Calculated properties

Hg1 N2 (C2/m, #12) by DFT (r2SCAN) → ΔEf 0.06 eV per atom
Au1 Cu1 Ga4 (P4/mmm, #123) by vdW-DF-cx (remark: doubtful: it includes the strain energy of another functional's geometry) → ΔEf -0.15 eV per atom
As2 Ni1 Sr1 Ti1 (I-4m2, #119) by hybrid DFT (HSE06) → ΔEf -1.00 eV per atom
Cs2Li2SSe (P4mm) by BLYP → ΔEf -1.43 eV per atom
PbHg3S4 (I-42m) by revTPSS (remark: doubtful: it includes the strain energy of another functional's geometry) → ΔEf -0.12 eV per atom
Cd4 Mn1 Se2 Te3 (Imm2, #44) by hybrid DFT (HSE06) (remark: not the ground state) → ΔEf -0.68 eV per atom
Cu1 Pd2 V1 (I-4m2, #119) by MACE-MPA-0 (machine-learned potential) → ΔEf -0.14 eV per atom
In4 Ni1 Pd1 (P4/mmm, #123) by r²SCAN+rVV10 → ΔEf -0.33 eV per atom
Ni2 Pt3 (C2/m, #12) by DFT (LDA) (remark: doubtful: it includes the strain energy of another functional's geometry) → ΔEf -0.02 eV per atom
Ga1 Rh2 V1 (Fm-3m, #225) by PET-OMat-S (machine-learned potential) → ΔEf -0.48 eV per atom
Ga1 Li2 Sc1 Se4 (I-4, #82) by vdW-DF3-opt1 → ΔEf -1.15 eV per atom
Ge7 Pb1 (P-4m2, #115) by r²SCAN+SOC → ΔEf 0.10 eV per atom
Ca2 Sc1 Se3 (Immm, #71) by DFT (r2SCAN) → ΔEf -2.10 eV per atom
NbTa2W3 (Cmm2) by hybrid DFT (HSE06) → ΔEf -0.02 eV per atom
nadorite (PbSbO₂Cl) by rSCAN (remark: doubtful: it includes the strain energy of another functional's geometry) → ΔEf -1.50 eV per atom
In2 N4 Sc1 Y1 (I-4m2, #119) by DFT-PBEsol → ΔEf -0.88 eV per atom
Au1 Pd3 Pt8 (C2/m, #12) by MACE-MPA-0 (machine-learned potential) → ΔEf 0.00 eV per atom
ordered Sn₀.₅Si₀.₅P (I-42d, #122) by RPA@r²SCAN → ΔEf 0.06 eV per atom
LaYIn2O6 (Pmn21) by SevenNet-0 (machine-learned potential) → ΔEf -2.55 eV per atom
Hg1 Pb2 S6 Sn3 (Cm, #8) by vdW-DF-cx (remark: doubtful: it includes the strain energy of another functional's geometry) → ΔEf -0.59 eV per atom
RbScPH (P63mc) by r²SCAN+D3(BJ) (remark: doubtful: it includes the strain energy of another functional's geometry) → ΔEf -0.79 eV per atom
YAu2AgGa2 (P-3m1) by r²SCAN+D3(BJ)+SOC → ΔEf -0.56 eV per atom
Ge1 Ir1 Si1 Ti1 (P4mm, #99) by r²SCAN+SOC → ΔEf -0.36 eV per atom
LiInS2 (P3m1) by hybrid DFT (HSE06) → ΔEf -0.98 eV per atom